## cubic Y2O3, hafnium-hafnium pair (HfY–HfY), charge -1, spin 1/2, on the Y site with 6 O at a mean 2.28 Å and the Y site with 6 O at a mean 2.28 Å, about C1 symmetry, nucleus: Y with 6 O at 2.28 to 2.36 Å, 3.84 Å from the atom with the most spin
PBEsol on HSE06 geometries results
local spin population from Voronoi analysis: 0.132 electrons

## diffusion of the interstitial N along the coincidence interface of NiAl(110) with Si-terminated 3C-SiC(111), matched at 10:14 surface cells, rotated by 10.9°, SiC strained by 1.4% and -0.6%
PBEsol results
remark: the same calculation in r2SCAN missed its lab check; an idealized interface
migration barrier along [001]: 2.34 eV
migration barrier along [1-10]: 2.26 eV
lowest activation energy for migration along the boundary minus that in the bulk: 1.75 eV
migration barrier in the easiest direction minus the bulk's, plus the segregation energy: -0.78 eV